## WPt2Ni2 (#12)
DFT (r2SCAN) results
DOS near EF (about ±0.2 eV): 0.734 states/eV per atom

## Cu11Al (P-62m), (10-10) surface, 7.6 Å film
hybrid DFT (HSE06) results
remark: doubtful
DOS near EF (about ±0.2 eV): 0.270 states/eV per atom

## Mg2Pd4Sn3 (110) surface (#12), 7.8 Å slab
hybrid DFT (HSE06) results
DOS near EF (about ±0.2 eV): 0.333 states/eV per atom

## SrPd5Bi2 (001) surface (#71), 5.7 Å slab
hybrid DFT (HSE06) results
DOS near EF (about ±0.2 eV): 0.614 states/eV per atom

## V5CoPt4 (110) surface (#123), 7.5 Å slab
DFT (r2SCAN) results
DOS near EF (about ±0.2 eV): 1.172 states/eV per atom

## CaMgPd (001) surface (#62), 12.6 Å slab
r2SCAN+SOC results
DOS near EF (about ±0.2 eV): 0.393 states/eV per atom

## Ti2TaSi6 (001) surface (#21), 19.6 Å slab
DFT (r2SCAN) results
DOS near EF (about ±0.2 eV): 0.397 states/eV per atom

## Ir3Ni (#123)
HISS results
DOS near EF (about ±0.2 eV): 0.640 states/eV per atom
average Fermi velocity: 6.345 10⁵ m/s

## In2SSeTe (#8)
r2SCAN+D3(BJ) results
DOS near EF (about ±0.2 eV): 0.258 states/eV per atom

## Y2FeC2 (C2/m), (001) surface, 5.6 Å film
DFT (r2SCAN) results
remark: doubtful: the cell isn't fully relaxed
DOS near EF (about ±0.2 eV): 0.671 states/eV per atom
spin polarisation of the electronic states near the Fermi level: 44.67 %
maximum spin magnetic moment on a single atom: 2.132 Bohr magnetons

## Ca2LaZn2Ga2 (11-20) surface (#166), 4.4 Å slab
r2SCAN+D3(BJ) results
DOS near EF (about ±0.2 eV): 0.698 states/eV per atom

## ScPt5Zn4 (P4/mmm)
r2SCAN+D3(BJ)+SOC results
DOS near EF (about ±0.2 eV): 0.294 states/eV per atom

## Zr2RhAu6 (C2/m), (100) surface, 12.0 Å film
WC results
DOS near EF (about ±0.2 eV): 0.658 states/eV per atom

## Au5Cu (110) surface (#123), 6.1 Å slab
DFT-PBEsol results
remark: doubtful
DOS near EF (about ±0.2 eV): 0.369 states/eV per atom

## Ta8Ir (110) surface (#139), 13.7 Å slab
HSE12s results
DOS near EF (about ±0.2 eV): 0.765 states/eV per atom

## SrHfPt (#129)
r2SCAN+SOC results
DOS near EF (about ±0.2 eV): 0.856 states/eV per atom

## CaNiRuGe2 (#119)
vdW-DF-C09 results
DOS near EF (about ±0.2 eV): 0.385 states/eV per atom

## MgLa2Y (110) surface (#99), 10.4 Å slab
HISS results
DOS near EF (about ±0.2 eV): 1.040 states/eV per atom

## Co4Cu (101) surface (#87), 8.9 Å slab
DFT (r2SCAN) results
DOS near EF (about ±0.2 eV): 0.724 states/eV per atom
spin polarisation of the electronic states near the Fermi level: -66.86 %
maximum spin magnetic moment on a single atom: 2.086 Bohr magnetons

## Ti2MoGe6 (001) surface (#21), 6.7 Å slab
DFT (LDA) results
DOS near EF (about ±0.2 eV): 0.955 states/eV per atom

## Sc2SbSe (11-20) surface (#187), 3.9 Å slab
hybrid DFT (HSE06) results
DOS near EF (about ±0.2 eV): 0.364 states/eV per atom

## Ti2Co2Cu (#127)
DFT-PBEsol results
DOS near EF (about ±0.2 eV): 0.841 states/eV per atom
G_VRH: 64.44 GPa
Hill Young's modulus EH: 172.4 GPa
stiffness matrix element C11: 245.4 GPa
stiffness matrix element C12: 148.7 GPa
stiffness matrix element C13: 138.2 GPa

## Ba2PtSi (11-20) surface (#160), 4.3 Å slab
BEEF-vdW results
remark: doubtful
DOS near EF (about ±0.2 eV): 0.976 states/eV per atom

## PuOs2Si2 (I4/mmm), (100) surface, 8.2 Å film
DFT (LDA) results
DOS near EF (about ±0.2 eV): 2.213 states/eV per atom
spin polarisation of the electronic states near the Fermi level: 69.99 %
maximum spin magnetic moment on a single atom: 4.885 Bohr magnetons

## TaWN (#157)
r2SCAN+D3(BJ)-ATM results
DOS near EF (about ±0.2 eV): 0.449 states/eV per atom

## strontium iron molybdate (100) surface (#87), 11.0 Å slab
DFT (LDA) results
DOS near EF (about ±0.2 eV): 0.195 states/eV per atom
spin polarisation of the electronic states near the Fermi level: -92.99 %
maximum spin magnetic moment on a single atom: 3.574 Bohr magnetons

## Nb3W2Mo2 (R-3m), (10-11) surface, 11.5 Å film
DFT (r2SCAN) results
DOS near EF (about ±0.2 eV): 0.813 states/eV per atom

## Os2B3 (10-10) surface (#194), 10.1 Å slab
BEEF-vdW results
DOS near EF (about ±0.2 eV): 0.283 states/eV per atom

## MgHfNiZn (110) surface (#216), 11.1 Å slab
HISS+SOC results
DOS near EF (about ±0.2 eV): 0.329 states/eV per atom

## Cu8Al (I4/mmm), (100) surface, 7.6 Å film
TM results
remark: doubtful
DOS near EF (about ±0.2 eV): 0.302 states/eV per atom

## Au6Ag2In (C2/m), (001) surface, 8.2 Å film
DFT (r2SCAN) results
DOS near EF (about ±0.2 eV): 0.312 states/eV per atom

## CoNi2Cu (100) surface (#139), 3.5 Å slab
mTASK results
DOS near EF (about ±0.2 eV): 0.767 states/eV per atom
spin polarisation of the electronic states near the Fermi level: -65.22 %
maximum spin magnetic moment on a single atom: 2.175 Bohr magnetons